ordered Ga$_{0.25}$Al$_{0.75}$N [R3m], biaxially strained by -2% in the (0001) plane by CHGNet 0.3.0+D3(BJ) (machine-learned potential) => strain-induced change in total energy 10.44 meV per atom, average in-plane stress (tensile positive) -7.822 GPa
Ga$_4$C$_2$SSe [I-4] by HSE06 => formation enthalpy -0.20 eV per atom
GeS$_2$ [P3$_1$21], biaxially strained by +0.75% in the (0001) plane by r2SCAN (remark: without LO-TO splitting) => highest Γ-point phonon frequency 407 cm^-1
YLuNbAsO$_8$ [I-4m2] by DD-RSH-CAM => computed bandgap energy 7.61 eV
SrCaGaSbO$_6$ [I-4] by PBEsol => relative permittivity ε$_r$ (electronic contribution, averaged over directions) 4.434, directionally averaged long-wavelength refractive index 2.106, signed birefringence (n$_ε$ − n$_ω$) 0.016
NbPt [P4/mmm] by r2SCAN => ab-plane electron-phonon resistivity at 300 K 10.12 uOhm cm, 300 K lattice-scattering resistivity along c 9.309 uOhm cm, electron-phonon mass enhancement parameter λ 0.339, conduction-electron mean free path at 300 K 9.967 nm
TiNbGaC [P-6m2] by r2SCAN => formation enthalpy -0.79 eV per atom
Mg$_4$Zn$_2$GeO$_8$ [I4/mmm] by MACE-MPA-0 (machine-learned potential) => atomic volume 10.4 Å³ per atom
Cs$_2$RbSbF$_6$ [Fm-3m] by PET-MAD-S 1.6 (machine-learned potential) => lowest Γ-point phonon frequency excluding acoustic modes (imaginary reported as negative) -74.35 cm^-1
SrPd$_2$In [P6$_3$/mmc], uniaxial strain ∥ [11-20]: +1% by PET-OMat-S (machine-learned potential) => atomic volume 24.3 Å³ per atom
KNa$_2$P [Pmmn], biaxially strained by +1.5% in the (001) plane by PBEsol (remark: without LO-TO splitting) => highest Γ-point phonon frequency 226 cm^-1
BeMg4S4Te [R3m] by PBEsol => average electron effective mass 0.25 m0